Simulation summary

Calculations on Pb2CdSnSe4 (R3m) with BLYP (remark: doubtful) yield a m_e* of 0.24 m_0.

Calculations on LaTiC (Pmmn) (at the lattice parameters of LaScC) with r2SCAN meta-GGA yield an electrical resistivity at 300 K of 118 μΩ-cm.

Calculations on ZnMn2SnO6 (R3) with DFT (PBEsol) yield an E_form of -1.6 eV per atom.

With DFT (PBEsol), we obtain for YSi2TaSe8 (I-4m2) (remark: without LO-TO splitting) a highest-frequency Γ mode without LO–TO splitting of 484 1/cm.

Calculations on Cd2GeTe4 (I-4) with r2SCAN meta-GGA yield an average volume per atom of 34 Å³ per atom.

With r²SCAN+D3(BJ), we obtain for FeB-type TiSi (under biaxial strain of +0.5% in the (001) plane) a calculated bandgap energy of 0.0 eV. As measured, unstrained TiSi (Pnma) has a band gap of 0 eV (metallic, no gap).

Calculations on BaSn2O3 (C2/c) (sheared by +1.5% between the [001] and [010] axes) with DD-PBE0 yield a calculated bandgap energy of 2.0 eV.

With r2SCAN meta-GGA, we obtain for ZnBiAsSe (R3m) an average volume per atom of 30 Å³ per atom.